La2GeSiTe (R3m) was studied in PBEsol, where its phonon-limited resistivity at 300 K equals 46.9 μΩ cm.
Within r²SCAN+rVV10, BaAl2TeI6 (Cc) is found to have a formation energy of -1.09 eV/atom.
Hf2N2Se (P63/mmc) (temperature: 300) was studied in Boltzmann equation in r²SCAN+rVV10, where its mean lattice thermal conductivity at 300 K by the Boltzmann equation in r2SCAN equals 18.48 W/(m K).
ScTc3C (Pm-3m) was studied in r2SCAN, where its width of the hyperbolic range of photon energy equals 0.00 eV, its chroma C* equals 9, its lightness L* equals 73, its redness a* equals -1, its yellowness b* equals -9 and its least plasma energy over polarisations equals 5.39 eV.
TiNbAl2 (P4/mmm) was studied in r²SCAN, from the Fermi surface, where its mean plasma frequency equals 5.26 eV.
Na3VO4 (Pmn21) was studied in r2SCAN, where its density equals 2.60 g/cm³, its energy above competing phases equals -101 meV/atom and its cohesive energy equals 4.75 eV/atom. Measurements on Na3VO4 (cubic) find a density of 2.722 g/cm³.
Al(HF2)F2 (Cccm) was studied in r2SCAN, where its formation energy equals -3.10 eV/atom.
CrSbS3 (Pnma) was studied in r²SCAN, averaged at 300 K, where its mean hole mass equals 0.90 mₑ.
Within r2SCAN, NaAu2Si2 (I4/mmm) is found to have a density of 8.43 g/cm³, an energy above competing phases of 75 meV/atom, a cohesive energy of 3.60 eV/atom and a states at Fermi level of 0.34 per eV per atom.
Within PBEsol, for the best-conducting or the mean polarisation, ScSn4 (Cmcm) (wavelength: 633, thickness: 10) is found to have an energy of the lowest plasmon for the best-conducting or the mean polarisation of 13.86 eV.
Within r²SCAN+rVV10, InTe (P4/nmm) is found to have a net magnetic moment of 0.00 μB/atom.
Within PBE, BaHfN2 (P4/nmm) is found to have a volume of 18.2 Å³/atom.